{"formula": "Pd2PtMg", "sg": "P4/mmm, #123", "xc": "SOGGA11", "ρλ perpendicular to the c-axis [10⁻¹⁶ Ω m²]": 7.641, "(ρλ)_c [10⁻¹⁶ Ω m²]": 6.372, "VRH Poisson's ratio": 0.335, "speed of sound (longitudinal, polycrystalline) [km s⁻¹]": 4.301, "polycrystalline shear wave velocity [km s⁻¹]": 2.143, "Debye characteristic temperature from elastic data [K]": 287.4}
{"formula": "CuMoFr2I6", "sg": "Fm-3m, #225", "case": "at 1.5 GPa", "xc": "r2SCAN+rVV10", "remark": "not the ground state", "largest on-site spin moment [μ_B]": 2.524}
{"formula": "Zn4SnTe5", "sg": "P3m1, #156", "xc": "hybrid DFT (HSE06)", "remark": "doubtful: the run may have ended in a false, metastable or unconverged electronic or spin state", "computed lowest direct band-gap energy E_dir [eV]": 1.003}
{"formula": "Y4Se3STe2", "sg": "C2, #5", "xc": "vdW-DF3-opt1", "computed lowest direct band-gap energy E_dir [eV]": 1.598}
{"formula": "Al3PAsSb", "sg": "C2221", "xc": "mBEEF", "average volume per atom [A^3/atom]": 23.9}
{"formula": "InGa3PAs3", "sg": "Pmm2", "xc": "PET-OMat-S (machine-learned potential)", "formation energy per atom [eV atom⁻¹]": -0.30}
{"formula": "WTa2CN2", "sg": "Cm, #8", "xc": "PET-MAD-S 1.6 (machine-learned potential)", "modulus of rigidity (Hill average) [GPa]": 196.1, "isotropic Young's modulus in the Voigt–Reuss–Hill (VRH) scheme [GPa]": 476.3, "VRH Poisson's ratio": 0.214, "speed of sound (longitudinal, polycrystalline) [km s⁻¹]": 5.977, "polycrystalline shear wave velocity [km s⁻¹]": 3.604, "Debye characteristic temperature from elastic data [K]": 537.8}
{"formula": "Zr3Ta3CN2", "sg": "P3m1, #156", "xc": "DFT (r2SCAN)", "average volume per atom [A^3/atom]": 14.9}
{"formula": "Bi2S2Se", "sg": "R-3m, #166", "case": "+0.8% uniaxial strain along [1-100]", "xc": "HSE06+D3(BJ)", "lowest zone-center optical phonon frequency (negative if imaginary) [1/cm]": 45.59}
{"formula": "In3AlP2AsSb", "sg": "P1, #1", "xc": "DFT (PBEsol)", "Vickers hardness (empirical model) [GPa]": 4.516, "speed of sound (longitudinal, polycrystalline) [km s⁻¹]": 4.533, "polycrystalline shear wave velocity [km s⁻¹]": 2.471, "Debye characteristic temperature from elastic data [K]": 274.5}
{"formula": "Zn4CdSSe4", "sg": "R3m, #160", "xc": "GAM", "average volume per atom [A^3/atom]": 25.3}
{"formula": "TiPdP", "sg": "P-62m", "xc": "PET-OMat-S (machine-learned potential)", "C44 [GPa]": 84.82, "VRH Poisson's ratio": 0.334, "speed of sound (longitudinal, polycrystalline) [km s⁻¹]": 5.790, "polycrystalline shear wave velocity [km s⁻¹]": 2.893, "Debye characteristic temperature from elastic data [K]": 395.8}